additional Cl atom in a-Ru<sub>80</sub>P<sub>20</sub>, mean over cells, most stable site half filled in equilibrium with ideal Cl2 gas; RPBE on rescaled r2SCAN geometries (remark: not checked against measurements; a most stable site has a host atom moved to another place, and a lower one may have been missed; a site's energy may be too low, if the glass itself settled; a learned potential made the glass); lg(p<sub>gas</sub>/bar) at 25 °C: 78.7; lg(p<sub>gas</sub>/bar) at 100 °C: 64.8; lg(p<sub>gas</sub>/bar) at 400 °C: 40.0
additional N atom in a-Ta<sub>75</sub>Si<sub>25</sub>, mean over cells, most stable site half filled in equilibrium with ideal N2 gas; RPBE on rescaled r2SCAN geometries (remark: not checked against measurements; the glass itself settled at a site, which makes this unsure; a most stable site has a host atom moved to another place, and a lower one may have been missed; a learned potential made the glass); lg(p<sub>gas</sub>/bar) at 25 °C: -71.7; lg(p<sub>gas</sub>/bar) at 100 °C: -55.4; lg(p<sub>gas</sub>/bar) at 400 °C: -26.7